First-principles data

C-precovered Ir(111) (3.9 C per nm²) with adsorbed CHC, slab area 1.03 × 10⁻¹⁴ cm² per cell by optB88-vdW//rev-vdW-DF2 (remark: the same calculation in rev-vdW-DF2 missed its lab check on clean surfaces; the layer rearranges into a higher form than its reference, and a lower one may exist; the search may have missed a lower arrangement of the layer) → ΔE_form (ref. CH4(g) and H2(g)) 3.30 eV, E_ads − E_ads(clean surface), positive if weaker 0.67 eV
CH3O* on PF3-precovered Ru(0001), 2.9 PF3 nm⁻², slab area 1.02 × 10⁻¹⁴ cm² per cell by RPBE//rev-vdW-DF2 (remark: the same calculation in rev-vdW-DF2 missed its lab check on clean surfaces) → formation energy referenced to gas-phase CH4, H2O and H2 1.22 eV, E_ads − E_ads(clean surface), positive if weaker 0.04 eV